[r²SCAN molecular dynamics] fluorinated bixbyite In2O3(111), with 10.1 F per nm², recoil ejection of F from the surface, outermost F coordinated to 1 In of the surface, one run after a 4.362 eV kick straight out along the normal, lateral cell area 1.78 nm², 0 K: force on F at 8.41 fs (positive back toward the surface) = 2.78 eV/Å, force on F at 18.72 fs (positive back toward the surface) = 2.01 eV/Å, force on F at 31.9 fs (positive back toward the surface) = 1.07 eV/Å, force on F at 45.11 fs (positive back toward the surface) = 0.48 eV/Å, force on F at 62.72 fs (positive back toward the surface) = 0.19 eV/Å
[r²SCAN molecular dynamics] F/Ge(100) at a coverage of 9.4 nm⁻² (substrate initially bare with p(2×2) buckled dimers), recoil ejection of F from the surface, outermost F coordinated to 1 Ge of the surface, one run after a 5.41 eV kick straight out along the normal, lateral cell area 1.28 nm², 0 K: force on F at 7.73 fs (positive back toward the surface) = 3.93 eV/Å, force on F at 17.74 fs (positive back toward the surface) = 2.70 eV/Å, force on F at 31.65 fs (positive back toward the surface) = 1.11 eV/Å, force on F at 46.77 fs (positive back toward the surface) = 0.58 eV/Å, force on F at 69.65 fs (positive back toward the surface) = 0.24 eV/Å